{"compound": "Ti₃BN", "space_group": "Cmcm, no. 63", "method": "r2SCAN", "remark": "the magnetic order is undecided", "net magnetic moment μ [μ_B/atom]": 0.09}
{"compound": "InBi", "space_group": "I4₁md, no. 109", "method": "r²SCAN, for the best-conducting or the mean polarisation", "lowest plasmon energy ħω_p (highest-conductivity or averaged polarization) [eV]": 11.59}
{"compound": "KNi₂CoO₆", "space_group": "P1, no. 1", "method": "r²SCAN+U", "bulk modulus B0 [GPa]": 71}
{"compound": "Bi₃Ir₈Sb₅Se₆S₂", "space_group": "R3, no. 146", "method": "r2SCAN", "volumetric mass density [g/cm3]": 11.33, "signed distance to the hull of all other phases (positive above) [meV atom⁻¹]": 19, "E_coh [eV atom⁻¹]": 4.50}
{"compound": "Mg₂AuGa₈", "space_group": "P4/mmm, no. 123", "system": "(001) surface", "method": "r2SCAN", "γ_surf [J/m²]": 0.55}
{"compound": "NbF₄", "space_group": "I4/mmm, no. 139", "method": "optB86b-vdW", "maximum local moment m_max [μ_B]": 0.36, "saturation magnetic polarisation Js [T]": 0.00, "energy gain of the FM state over the most stable alternative spin configuration [meV per magnetic atom]": -84}
{"compound": "arsenopyrite-type RhP₂", "system": "carriers: holes, per-atom: 0.1", "method": "r2SCAN", "r2SCAN superconducting transition temperature at a doping of 0.1 holes per atom [K]": 5.8, "anisotropic Tc at a doping of 0.1 holes per atom (r2SCAN) [K]": 6.5, "r2SCAN electron-phonon coupling constant λ at a doping of 0.1 holes per atom": 0.65, "ω_log (r2SCAN, 0.1 holes/atom) [meV]": 19.2}
{"compound": "wurtzite MgTe", "method": "r²SCAN+rVV10", "volumetric mass density [g/cm3]": 3.77, "signed distance to the hull of all other phases (positive above) [meV atom⁻¹]": -493, "E_coh [eV atom⁻¹]": 3.19, "expt.": "density = 3.85 g/cm³ (wurtzite); MgTe (phase not stated): cohesive energy = 2.86 eV per atom (heats of formation)"}
{"compound": "Ba₃Al₂TiO₄(BO₃)₂F₂", "space_group": "Amm2, no. 38", "method": "r2SCAN", "volumetric mass density [g/cm3]": 4.96, "signed distance to the hull of all other phases (positive above) [meV atom⁻¹]": 65, "E_coh [eV atom⁻¹]": 6.29}
{"compound": "ordered Sr₀.₂₅Ca₀.₇₅AlSi", "space_group": "P-6m2, no. 187", "method": "r2SCAN", "formation energy from the elements [eV atom⁻¹]": -0.45}
{"compound": "Y3Ta3OsIr4PtSb6", "space_group": "P-62m", "system": "(11-22) surface", "method": "r2SCAN", "γ_surf [J/m²]": 1.07}
{"compound": "BiS2", "space_group": "C2/m", "system": "(51-4) surface", "method": "r²SCAN+rVV10", "γ_surf [J/m²]": 0.44}
{"compound": "Bi2Mg6Al3SbTe6", "space_group": "P31m", "system": "start: r²SCAN, carriers: holes", "method": "G0W0@r²SCAN", "remark": "or more", "mh* (G0W0, heaviest direction) [m₀]": 50}
{"compound": "alpha-GdB₃O₆", "method": "r2SCAN", "volumetric mass density [g/cm3]": 4.84, "signed distance to the hull of all other phases (positive above) [meV atom⁻¹]": 2, "E_coh [eV atom⁻¹]": 6.91}
{"compound": "NaAlZr6N8", "space_group": "P3m1", "method": "PBEsol", "volumetric mass density [g/cm3]": 6.11, "signed distance to the hull of all other phases (positive above) [meV atom⁻¹]": 45, "density of states at the Fermi energy [per eV per atom]": 0.21}
{"compound": "KAl₂GeAs", "space_group": "P2/m, no. 10", "system": "(11-1) surface", "method": "r²SCAN+rVV10", "IP [eV]": 3.68}
{"compound": "Cu₂₄MgAl₇S₃₂", "space_group": "Cmm2, no. 35", "method": "r2SCAN", "net magnetic moment μ [μ_B/atom]": 0.00}
{"compound": "MgSe2", "space_group": "Pnnm", "system": "temperature: 300", "method": "r²SCAN+rVV10", "largest eigenvalue of κ_lat (r2SCAN, phonon BTE, T = 300 K) [W/m-K]": 9.02, "isotropic average of the lattice thermal conductivity tensor at 300 K without isotopic disorder (phonon Boltzmann equation, r2SCAN meta-GGA) [W/m-K]": 6.87, "Γ_4ph/Γ_total of heat-carrying phonons at 300 K (r2SCAN, BTE) [%]": 13.4, "phonon MFP at 50% of cumulative κL at 300 K from the Boltzmann transport equation with r2SCAN [nm]": 25.5, "a-axis lattice thermal conductivity at 300 K (r2SCAN, phonon BTE) [W/m-K]": 5.77, "b-axis κl at T = 300 K obtained by solving the BTE with the r²SCAN functional [W/m-K]": 4.92}
{"compound": "Ti₄N₃", "space_group": "Cmmm, no. 65", "method": "PBEsol", "ω_log [meV]": 35.8, "London penetration depth λL in the clean limit [nm]": 57, "clean-limit coherence length [nm]": 511, "superconducting gap variation over the Fermi surface [%]": 92, "λep⟨(ħω)²⟩ [meV²]": 839}
{"compound": "HgB₄N₄", "space_group": "P-6m2, no. 187", "method": "r2SCAN", "formation energy from the elements [eV atom⁻¹]": -1.19}
{"compound": "Si₃₁C₃₃", "space_group": "P-43m, no. 215", "method": "r2SCAN", "computed Eg [eV]": 1.70}
{"compound": "CuGaSi₂As₄", "space_group": "I-4, no. 82", "method": "r²SCAN+rVV10", "volume per atom [Å³ per atom]": 20.8}
{"compound": "wurtzite AlSb", "space_group": "P63mc", "system": "carriers: electrons", "method": "a thermal average over PBEsol's bands (fitted to HSE06's, with spin-orbit coupling)", "conduction-band conductivity mass m*σ based on HSE06 band energies [m₀]": 0.294}
{"compound": "ordered Cs₂Te₁.₅S₁.₅", "space_group": "P2₁, no. 4", "method": "DD-RSH-CAM with spin-orbit coupling", "computed Eg [eV]": 2.26}